DFT results

Ni7Al [Fm-3m], neutral Ni vacancy (next to 12 Ni), 32-atom cell by optPBE-vdW => electronic DOS in a window of about ±0.4 eV centered on the Fermi energy 1.297 states/eV per atom, spin polarization ratio near the Fermi energy -36.16 %, total magnetic moment per cell 10.63 Bohr magnetons, maximum spin magnetic moment on a single atom 0.468 Bohr magnetons
HfRhNi4 [F-43m] by r2SCAN+SOC => electronic DOS in a window of about ±0.4 eV centered on the Fermi energy 1.250 states/eV per atom
Zr₂PdAu₃ [#99], neutral antisite Pd on the Au sublattice (next to 5 Au and 5 Zr), supercell of 24 atoms by DFT-PBEsol => electronic DOS in a window of about ±0.4 eV centered on the Fermi energy 0.425 states/eV per atom
La₃TiBi₅ [#193] by DFT-PBEsol (remark: doubtful) => electronic DOS in a window of about ±0.4 eV centered on the Fermi energy 0.444 states/eV per atom